ωB97M-V//PBE0-D3(BJ) predicts that the gas-phase reaction La(iPrCp)3 + NH3 → La(iPrCp)2(NH2) + iPrCpH (remark: not checked against measurements; the saddle lies below the separated products; the barrier from the reactants' complex may be much higher) has a single-step enthalpy barrier at 298 K from separated reactants of 96.3 kJ/mol, a ΔG‡ (298 K, 1 bar), one step, relative to separated reactants of 141 kJ/mol, a ΔG‡ (500 K, 1 bar), one step, relative to separated reactants of 172 kJ/mol and a ΔG‡ (700 K, 1 bar), one step, relative to separated reactants of 202 kJ/mol.
r2SCAN+rVV10 predicts that the reaction N-H* + N-SiH2I* → (N)2SiH2* + HI (later ligand exchange; following N-H* + SiH2I2 → N-SiH2I* + HI; the grafted Si is bonded to one NH of the surface) on β-Si<sub>3</sub>N<sub>4</sub>(0001) with mixed NH<sub>2</sub> (6.0 per nm²) and NH (6.0 per nm²) termination (1.50 nm² slab cell) (remark: this method missed its lab check on barriers) has a barrier height of 0.74 eV, a reverse reaction barrier relative to the adsorbed product state of 0.72 eV and an energetic span δE, max(E<sub>j</sub> − E<sub>i</sub>) with state j after state i, desorption included of 1.08 eV.
LAK with a full core hole on r2SCAN geometries predicts that an O atom (neighbours Zn at 1.98 Å (which has 4 O), Zn at 2.04 Å (4 O), Zn at 2.15 Å (5 O), In at 2.29 Å (5 O), Zn at 2.29 Å (5 O)) in amorphous ternary oxide containing indium and zinc in a mole ratio of 1 to 3 (no defects, quench #2, broadening = 1 eV, energy calibrated to expt. ZnO peak) (remark: such values missed their lab check; a learned potential made the glass) has an O K-edge absorption threshold (taken at a cross-section of 0.25 Mb) of 531.65 eV, a center of mass of the O K-edge XAS spectrum between 528 and 548 eV of 538.28 eV, an O K-edge XAS peak position (1st of 3 peaks) of 535.0 eV, an energy of the 2nd of 3 peaks in the O K-edge XANES of 537.3 eV and an O K-edge XANES peak position (peak 3 of 3) of 547.1 eV.
r2SCAN with HSE06 band edges + a polaron self-interaction correction predicts that Na incorporated on the B sublattice in Al<sub>7</sub>BN<sub>8</sub> in Cm, #8 (alloy with an ordered atomic arrangement) (remark: such peaks were too low in GaN) has a photoluminescence peak energy for radiative recombination of a conduction-band electron with the defect in charge state -1 of 2.67 eV.
r2SCAN+rVV10 gives the reaction O-H* + GaMe3 → O-GaMe2* + CH4 (GaMe3 = trimethylgallium) at a full inhibitor layer of (dimethylamino)trimethylsilane (bound by SiMe3(NMe2) + H* → SiC3H9* + C2H7N; 2.7 per nm²), less one molecule per cell, on amorphous Al<sub>2</sub>O<sub>3</sub> surface with an OH density of 7.2 nm⁻² (lateral cell area: 1.11 nm²) (remark: not checked against measurements; one patch of a glass that a learned potential made; the slab has a lower form) a transition-state level, with the zero of energy at the separated reactants of -0.92 eV, an activation energy E<sub>a</sub> referenced to the adsorbed state of 0.37 eV, an increase in TS energy caused by the inhibitor, relative to the uninhibited surface, each at its best site of -0.02 eV, a reaction energy before product desorption, relative to the separated reactants of -2.68 eV and a reaction energy from the separated reactants to the separated products of -2.43 eV.
rev-vdW-DF2 predicts that the reaction Ti(CH3)2(Cp)* → Ti(CH3)2* + (Cp)* on Al-terminated Al3Ti(110) (remark: this method puts whole depositions too far uphill) has a Δ<sub>r</sub>E for separately adsorbed species of 0.53 eV.
r2SCAN with semicore states gives an O atom (bonded to 2 Ga and 1 Zn at 1.85 to 2.04 Å) in a-InGaZnO (In:Ga:Zn = 1:2:1) (non-defective cell, melt-quench realization 4) (remark: such values missed their lab check; a learned potential made the glass) a C_Q (e²qQ/h) of ¹⁷O of 4.47 MHz.
ωB97M-V/SMD//B3LYP-D4 with no outer waters and a literature proton hydration energy predicts that the conversion of aqueous [Cd(H<sub>2</sub>O)<sub>7</sub>]²⁺ to [Cd(OH)(H<sub>2</sub>O)<sub>5</sub>]⁺ and H⁺ accompanied by loss of one H<sub>2</sub>O (remark: this method missed its lab check; the method's mean absolute error on like measurements is 4.1 log units) has an acid dissociation constant (pKa) at 25 °C of 7.8 and a standard reaction free energy ΔG° at 25 °C of 44.7 kJ/mol.
rev-vdW-DF2//r2SCAN+rVV10 gives the removal of one surface atom as H2O(g) on rearranged F-bearing amorphous SiO<sub>2</sub> surface at an adsorbed HF coverage of 4.1 nm⁻² (lateral cell area of 1.45 nm²) (remark: not checked against measurements; a rebuilt layer, which a real surface needn't reach; an upper bound; one patch of a glass that a learned potential made) a ΔE<sub>rem</sub> (minimum over sites found, any ligands supplied by the surface) of 0.61 eV.
LAK on r2SCAN geometries predicts that an O atom (neighbours Ga at 1.84 Å (which has 3 O), Zn at 2.01 Å (4 O), In at 2.23 Å (5 O), Ga at 2.31 Å (5 O); 2.82 Å from the defect) at an O vacancy (charge +1; the missing O was bonded to 2 Ga and 1 Zn; nearest metals Ga at 1.6 Å, Ga at 1.9 Å, Zn at 2.1 Å, Zn at 3.0 Å and In at 3.2 Å) in a-InGaZnO (In:Ga:Zn = 2:1:2) (remark: a learned potential made the glass; this form is never the stable one in HSE06) has a spin-up minus spin-down s-electron count in the atomic PAW sphere of 0.005 electrons and a spin-up minus spin-down p occupancy of the atom's PAW sphere of 0.054 electrons.
HSE06 on r2SCAN+rVV10 geometries gives a freestanding (010)-oriented monoclinic ZrO<sub>2</sub> (P21/c) thin film with a thickness of 6 cation layers (biaxially strained by +3%, no adsorbates) (remark: not checked against measurements; the k-mesh can miss a band edge) an E<sub>vac</sub> − E<sub>CBM</sub>(bulk) averaged over both faces of 3.38 eV.
r2SCAN + a Boltzmann size-effect model predicts that hcp Zn in P63/mmc ((0001) top surface, current in that plane and perpendicular to [11-20], single crystal with fully diffuse surfaces) has a ρ<sub>film</sub> (5 nm, 295 K) of 12.8 μΩ·cm, a ρ<sub>film</sub> (10 nm, 295 K) of 10.1 μΩ·cm and a ρ<sub>film</sub> (20 nm, 295 K) of 8.56 μΩ·cm.